Computed values

## Cr3Ta8O24 (space group #25)
r2SCAN+U results
volume: 11.6 Å³ per atom

## NaLaTa2O7 (space group I-4m2)
hybrid DFT (HSE06) results
volume: 14.7 Å³ per atom

## CuHg2AlTe4 (space group #121)
hybrid DFT (HSE06) results
volume: 31.3 Å³ per atom

## HfIn4C4 (space group #164)
DFT (PBEsol) results
volume: 15.5 Å³ per atom

## Y4Ti3SnO14 (space group #166)
hybrid DFT (HSE06) results
volume: 11.9 Å³ per atom

## La2PtAl6Ge4 (space group #166)
DFT (r2SCAN) results
volume: 21.2 Å³ per atom

## LiSc2Os (space group #225)
DFT (r2SCAN) results
volume: 17.3 Å³ per atom

## NiAs-type titanium arsenide
r2SCAN+rVV10 results
volume: 17.5 Å³ per atom